Simulation summary

crystal & system & theory & remark & result \\
\hline
H loss from adsorbed NH3 to give NH2* and H* on Mo(110) after preadsorption of 1.7 C5H5 per nm² & simulation cell of 1.75 nm² in the surface plane & harmonic transition-state theory on r2SCAN+rVV10//rev-vdW-DF2 & the same calculation in rev-vdW-DF2 missed its lab check on clean surfaces' barriers & log₁₀ of the forward rate constant kf (s⁻¹) at 200 °C 5.7; log₁₀ of the forward rate constant kf (s⁻¹) at 300 °C 6.8; log₁₀ of the forward rate constant kf (s⁻¹) at 400 °C 7.6; lg(k_rev/s⁻¹) at 300 °C, site-normalised, unit coverages -2.2 \\
reaction Ru(CH2CHCHCH2)(PhEt)* + O* → Ru(CH2CHCHCH)(PhEt)* + OH* on Ru(10-11) & PhEt: ethylbenzene & harmonic transition-state theory on RPBE//rev-vdW-DF2 & - & log10 of the forward reaction rate per site in s⁻¹ at unit coverages and 200 °C -2.4; log10 of the forward reaction rate per site in s⁻¹ at unit coverages and 300 °C 0.4; log10 of the forward reaction rate per site in s⁻¹ at unit coverages and 400 °C 2.3; lg(k_rev/s⁻¹) at 300 °C, site-normalised, unit coverages 5.3 \\
the reaction Ti(NH)I2* → TiI2* + NH* on N/Ti-terminated TiN(100) & - & harmonic transition-state theory on RPBE//rev-vdW-DF2 & the saddle has no imaginary mode on a rigid slab & log₁₀ of the forward rate constant kf (s⁻¹) at 200 °C -12.8; log₁₀ of the forward rate constant kf (s⁻¹) at 300 °C -8.3; log₁₀ of the forward rate constant kf (s⁻¹) at 400 °C -5.2; lg(k_rev/s⁻¹) at 300 °C, site-normalised, unit coverages 8.0 \\
dissociation of adsorbed SiH2F2 into adsorbed SiHF2 and adsorbed H on the Ru/Si-terminated (110) surface of CsCl-type RuSi & - & harmonic transition-state theory on optB88-vdW//rev-vdW-DF2 & the same calculation in rev-vdW-DF2 missed its lab check on barriers; it probably has a faster way to split & log₁₀ of the forward rate constant kf (s⁻¹) at 200 °C 10.2; log₁₀ of the forward rate constant kf (s⁻¹) at 300 °C 10.8; log₁₀ of the forward rate constant kf (s⁻¹) at 400 °C 11.2; lg(k_rev/s⁻¹) at 300 °C, site-normalised, unit coverages 10.1; log10 of the reaction probability per gas-surface collision at 300 °C 0.0 \\
reaction Rh(EtCp)* + H* → Rh* + EtCpH* on Rh(111) & EtCpH: 1-ethylcyclopentadiene & harmonic transition-state theory on r2SCAN+rVV10//rev-vdW-DF2 & the same calculation in rev-vdW-DF2 missed its lab check on barriers; the saddle is only one stage's, and another may be higher; DFT didn't follow the whole path; the slab's lower magnetic state isn't used & log10 of the forward reaction rate per site in s⁻¹ at unit coverages and 200 °C -1.4; log10 of the forward reaction rate per site in s⁻¹ at unit coverages and 300 °C 1.1; log10 of the forward reaction rate per site in s⁻¹ at unit coverages and 400 °C 2.9; lg(k_rev/s⁻¹) at 300 °C, site-normalised, unit coverages 9.7 \\
formation of SiF2* and an adsorbed chlorine atom from SiClF2* on silicon-terminated C49-type TiSi2(021) (Miller indices for a < c < b) & - & harmonic transition-state theory on RPBE//rev-vdW-DF2 & no saddle was found on the path & log₁₀ of the forward rate constant kf (s⁻¹) at 200 °C 8.8; log₁₀ of the forward rate constant kf (s⁻¹) at 300 °C 9.6; log₁₀ of the forward rate constant kf (s⁻¹) at 400 °C 10.2; lg(k_rev/s⁻¹) at 300 °C, site-normalised, unit coverages 7.3 \\
the reaction ScCp2Cl* + Al(CH3)3* → ScCp2* + Al(CH3)3Cl* on Al/Sc-terminated Al3Sc(111) & - & harmonic transition-state theory on rev-vdW-DF2 & this method missed its lab check on barriers; a lower path, on which other bonds change too, may exist; only an estimate, as no saddle converged & log10 of the forward reaction rate per site in s⁻¹ at unit coverages and 200 °C 6.2; log10 of the forward reaction rate per site in s⁻¹ at unit coverages and 300 °C 7.4; log10 of the forward reaction rate per site in s⁻¹ at unit coverages and 400 °C 8.2 \\
the reaction Al(CH3CH(CH2)CH3)(acac)* → Al(CH3CH(CH2)CH3)* + acac* on Al/Co-terminated CoAl(110) & acac: acetylacetonate & harmonic transition-state theory on rev-vdW-DF2 & this method missed its lab check on barriers; the program warned about an electronic state; the saddle has no imaginary mode on a rigid slab; DFT didn't follow the whole path & log₁₀ of the forward rate constant kf (s⁻¹) at 200 °C 4.8; log₁₀ of the forward rate constant kf (s⁻¹) at 300 °C 6.3; log₁₀ of the forward rate constant kf (s⁻¹) at 400 °C 7.4 \\
the reaction MoF* + H* → Mo* + HF* on Mo/N-terminated β-Mo2N(001) & - & harmonic transition-state theory on r2SCAN+rVV10//rev-vdW-DF2 & the same calculation in rev-vdW-DF2 missed its lab check on barriers; the saddle is only one stage's, and another may be higher; DFT didn't follow the whole path & log10 of the forward reaction rate per site in s⁻¹ at unit coverages and 200 °C -14.2; log10 of the forward reaction rate per site in s⁻¹ at unit coverages and 300 °C -9.3; log10 of the forward reaction rate per site in s⁻¹ at unit coverages and 400 °C -5.9; lg(k_rev/s⁻¹) at 300 °C, site-normalised, unit coverages 10.9 \\
COOH(ads) → COH(ads) + O(ads) on the Ir(111) surface & - & harmonic transition-state theory on rev-vdW-DF2 & this method missed its lab check on barriers & log₁₀ of the forward rate constant kf (s⁻¹) at 200 °C -5.2; log₁₀ of the forward rate constant kf (s⁻¹) at 300 °C -2.0; log₁₀ of the forward rate constant kf (s⁻¹) at 400 °C 0.3; lg(k_rev/s⁻¹) at 300 °C, site-normalised, unit coverages -1.1 \\
surface reaction SiI2N(C(CH3)(NCH3))(CH3)(ads) → SiIN(C(CH3)(NCH3))(CH3)(ads) + I(ads) on RhSi(011) (MnP structure, Si termination, b < a < c) & - & harmonic transition-state theory on r2SCAN+rVV10//rev-vdW-DF2 & the same calculation in rev-vdW-DF2 missed its lab check on barriers; the saddle has no imaginary mode on a rigid slab & log₁₀ of the forward rate constant kf (s⁻¹) at 200 °C 12.3; log₁₀ of the forward rate constant kf (s⁻¹) at 300 °C 12.3; log₁₀ of the forward rate constant kf (s⁻¹) at 400 °C 12.3; lg(k_rev/s⁻¹) at 300 °C, site-normalised, unit coverages 6.2 \\
reaction Al(CH3CH(CH2)CH3)3* → Al(CH3CH(CH2)CH3)2* + CH3CH(CH2)CH3* on Al-terminated θ-CuAl2(001) precovered with 21.9 Cu per nm² & simulation cell of 1.83 nm² in the surface plane & harmonic transition-state theory on optB88-vdW//rev-vdW-DF2 & the same calculation in rev-vdW-DF2 missed its lab check on clean surfaces' barriers; the layer has a lower arrangement that the search missed; the layer is metastable; may be too fast, as any rise to the separated fragments isn't counted & log₁₀ of the forward rate constant kf (s⁻¹) at 200 °C 10.5; log₁₀ of the forward rate constant kf (s⁻¹) at 300 °C 10.9; log₁₀ of the forward rate constant kf (s⁻¹) at 400 °C 11.3; log10 of the reaction probability per gas-surface collision at 300 °C 0.0 \\
CH3N(CH2)CH2O(ads) → CH3N(CH2)CHO(ads) + H(ads) on the Cu(111) surface & - & harmonic transition-state theory on r2SCAN+rVV10//rev-vdW-DF2 & the same calculation in rev-vdW-DF2 missed its lab check on barriers & log₁₀ of the forward rate constant kf (s⁻¹) at 200 °C 7.9; log₁₀ of the forward rate constant kf (s⁻¹) at 300 °C 8.9; log₁₀ of the forward rate constant kf (s⁻¹) at 400 °C 9.6; lg(k_rev/s⁻¹) at 300 °C, site-normalised, unit coverages 5.5 \\
CHNH2* → NH2* + CH* on Al-terminated γ-TiAl(110) & - & harmonic transition-state theory on rev-vdW-DF2 & this method missed its lab check on barriers & log₁₀ of the forward rate constant kf (s⁻¹) at 200 °C 8.5; log₁₀ of the forward rate constant kf (s⁻¹) at 300 °C 9.3; log₁₀ of the forward rate constant kf (s⁻¹) at 400 °C 10.0; lg(k_rev/s⁻¹) at 300 °C, site-normalised, unit coverages -3.4 \\
elementary step acac* + H2O* -> Hacac* + OH* on the Ni(111) surface & Hacac: acetylacetone (enol), acac: acetylacetonate & harmonic transition-state theory on optB88-vdW//rev-vdW-DF2 & the same calculation in rev-vdW-DF2 missed its lab check on barriers & log10 of the forward reaction rate per site in s⁻¹ at unit coverages and 200 °C 10.7; log10 of the forward reaction rate per site in s⁻¹ at unit coverages and 300 °C 10.8; log10 of the forward reaction rate per site in s⁻¹ at unit coverages and 400 °C 10.9; lg(k_rev/s⁻¹) at 300 °C, site-normalised, unit coverages 12.1 \\